First-principles data

Crystal	System	Theory	Remark	Result
SrTiO3 in the perovskite structure with 2 Bi and 2 Sc substituting for Sr and Ti, respectively, per 8 f.u.	one quasi-random cell, stress-free, space group Cc, pseudocubic axes a ≤ b ≤ c	DFT-PBEsol	not checked against measurements; omits the quantum motion that keeps real SrTiO3 non-polar; includes local shifts around the defects	average polar displacement of Ti along a 0.093 Å; mean polar off-centring of titanium along the b axis 0.097 Å; c component of the average Ti polar displacement 0.097 Å
monoclinic Hf0.5Zr0.5O2, space group P21/c, with Ti substituted on 12.5% of the cation sublattice	clamped to the polar phase's (111) plane at -2% biaxial strain, in its own lowest orientation, one quasi-random Hf14Zr14Ti4O64 cell	r2SCAN+rVV10	not checked against measurements; the monoclinic phase is strongly distorted	one third of the trace of the static dielectric tensor at fixed strain 26.0; low-frequency clamped dielectric constant normal to the film, long axis at about 55° and twofold axis at about 55° to the normal, normal within its acute angle 24.8; direction-averaged optical permittivity 4.93; lowest principal static dielectric constant at constant strain 16.6; median principal value of the static relative permittivity tensor, constant strain 26.0; highest principal component of the static clamped-strain permittivity 35.2